Calculated properties

| crystal | case | functional | remark | ΔE_f at the gate-electrode Fermi level, F2 and O2 molecules as references [eV] |
|---|---|---|---|---|
| F_O in the TiN(001)/m-HfO2(010)/TiN(001) stack | in m-HfO2, 9.9 Å from the outermost atomic plane of the electrode at interface 1, coordinated by 3 Hf, 9.4×10¹³ cm⁻² | HSE | one site in one model; not checked against measurements | 1.09 |